DFT results

compound	symmetry	system	method	calculated smallest direct gap [eV]
NaS	R3m	on the lattice of NaSe	evGW0@r²SCAN	3.555